Calculated properties

Pd4Ca2Sb3 [Cmce] was studied in r2SCAN, where its electrons per atom (filled shells, Pd 4d) equals 9.5, its band centre from the Fermi level (filled shells, Pd 4d) equals -3.30 eV, its electrons per atom (filled shells, Sb 5s) equals 1.7, its band centre from the Fermi level (filled shells, Sb 5s) equals -9.84 eV, its electrons per atom (filled shells, Sb 5p) equals 3.7 and its band centre from the Fermi level (filled shells, Sb 5p) equals -3.65 eV.
ZnAg2RbF8 [P-1] was studied in r2SCAN, where its calculated band gap equals 0.00 eV.
Within r2SCAN, Nb2LiNaSe4 [P-3m1] is found to have an energy of formation of -1.22 eV per atom.
Ir3NiZr2Si4 [P-4m2] was studied in r2SCAN, where its shear modulus equals 61.1 GPa, its Young's modulus equals 167 GPa, its Poisson ratio equals 0.37, its density equals 10.1 g/cm³, its hydrostatic bulk modulus equals 206 GPa and its universal anisotropy index equals 0.82.
Within r2SCAN+U, V3CrLi2O8 [C2/c] is found to have a mean spins with what they induce (Cr) of 3 μB.
Within r2SCAN, AlCoFeB2 [Amm2] is found to have a nearest neighbours (B–B) of 1.75 Å, a nearest neighbours (Fe–B) of 2.12 Å, a nearest neighbours (Co–B) of 2.14 Å and a nearest neighbours (Al–B) of 2.25 Å.
Fe2Zn3O7 [Cmc2_1] was studied in r2SCAN+U, where its shear modulus equals 69.7 GPa, its Young's modulus equals 184 GPa, its Poisson ratio equals 0.32, its density equals 5.87 g/cm³, its hydrostatic bulk modulus equals 171 GPa and its universal anisotropy index equals 0.08.
Within r2SCAN, YPd3Si [P4mm] is found to have a states at the Fermi level of 0.53 per eV per atom.
CuK2CsO2 [I4/mmm] was studied in r2SCAN+SOC, where its r2SCAN gap with the coupling equals 1.79 eV.
Within r2SCAN+rVV10, GdNaCs2At6 [Fm-3m] is found to have an energy of formation of -1.42 eV per atom.
Sn2RhY [Cmcm] was studied in r2SCAN, where its absorption of a small sphere in water (400 to 700 nm) equals 14 μm²/μm³ and its absorption of a small sphere in water (700 to 1350 nm) equals 5.3 μm²/μm³.
Within r2SCAN+rVV10 shifted to the HSE06 gap, BiIn2Se4I [Pnma] is found to have a refractive index at long wavelengths of 2.91, an electronic permittivity of 8.48, a refractive index at 589 nm of 3.38, a birefringence at long wavelengths of 0.157, a birefringence at 589 nm of 0.239 and an onset of direct absorption at 1 per μm of 2.21 eV.
Within r2SCAN, Ag2P2O7 [C2/c] is found to have an elastic constant (C11) of 134 GPa, an elastic constant (C12) of 26.4 GPa, an elastic constant (C13) of 39.1 GPa, an elastic constant (C22) of 40.1 GPa, an elastic constant (C23) of 34.1 GPa and an elastic constant (C33) of 72.0 GPa.
KErO2 [R-3m] was studied in r2SCAN shifted to the HSE06 gap, where its refractive index at long wavelengths equals 1.80, its electronic permittivity equals 3.25, its refractive index at 589 nm equals 1.83, its birefringence at long wavelengths equals 0.067, its birefringence at 589 nm equals 0.072 and its Abbe number equals 43.
PuRhPbO6 [P-31c] was studied in r2SCAN shifted to the HSE06 gap, where its calculated onset above band gap equals 0.11 eV, its onset of direct absorption at 10 per μm equals 1.75 eV, its direct absorption at 589 nm equals 19 per μm and its efficiency of an ideal solar cell 0.5 μm thick by direct absorption equals 26.7 %.
Within r2SCAN+rVV10, C30H30O6S2 [C2] is found to have a field gradient Vzz (S) of -19.2 ×10²¹ V/m², a field gradient's asymmetry (S) of 0.20, a quadrupole coupling size (S) of 32.2 MHz and a highest NQR line (S) of 16.2 MHz.